Computed values

According to BLYP+U+SOC, Eu2Zn4SiGe3 (Amm2) (remark: doubtful: it includes the strain energy of another functional's geometry) has an energy of mixing from EuZn2Si2 and EuZn2Ge2 in the I4/mmm structure of 1.765 meV/atom.
According to HSE06 hybrid DFT, Eu2Zn4Si3Ge (Amm2) (remark: doubtful: it includes the strain energy of another functional's geometry) has an energy of mixing from EuZn2Si2 and EuZn2Ge2 in the I4/mmm structure of 1.052 meV/atom.